compound & symmetry & case & method & remark & result \\
\hline
trigonal Hf1 S3 Sn1 Te1 & P3m1, #156 & on the lattice of TiSnS3Te & rVV10 & - & N(E) within ~0.2 eV of E$_{F}$ 0.473 states/eV per atom \\
cubic Fe1 Mn1 Mo2 & F$\bar{4}$3m, #216 & - & r2SCAN meta-GGA & - & density ρ 9.133 g/cc; average nearest-neighbor distance 2.615 angstrom; lattice parameter a 6.038 angstrom; mean distance between the iron site and the 8 closest atoms 2.615 angstrom \\
α-quartz GeO2 & P3121 & +6.75% shear strain between [1-100] and [11-20] & MACE-MPA-0+D3(BJ) (machine-learned potential) & - & elastic strain energy 4.222 meV per atom; shearing stress (τ) 1.471 GPa \\
TlNbO3 & P4mm & - & MS2 & doubtful: the result may owe much to the strain of another method's geometry & calculated bandgap energy 2.1 eV \\